First-principles data

PBEsol gives the (110) facet of Ta<sub>2</sub>WMo (P4mm) (slab thickness = 9.0 Å) a N(E) within ~0.2 eV of E<sub>F</sub> of 0.913 states/eV per atom. mBEEF gives Ho2SbO2 (I4/mmm) a N(E) within ~0.2 eV of E<sub>F</sub> of 1.194 states/eV per atom, a DOS spin polarization near E<sub>F</sub> of -89.92 % and a max. atomic spin moment m<sub>s</sub> of 3.792 Bohr magnetons.